Calculated properties

- tetragonal AgScTe2 (space group No. 113), (001) slab, 18.2 Å thick film: GGA-PBEsol electron affinity (EA) 4.23 eV
- MgSn3O4 (space group C2/m), sheet, 2 layers: HSE06+D3 electron affinity (EA) 2.79 eV
- rhombohedral CsClF6 (space group No. 148), (11-20) slab, 3.9 Å thick film: HSE electron affinity (EA) 3.97 eV
- SnCaO3, (110) surface slab, ~12 Å thick, indexed on the ordered crystal's axes: r²SCAN electron affinity (EA) 3.64 eV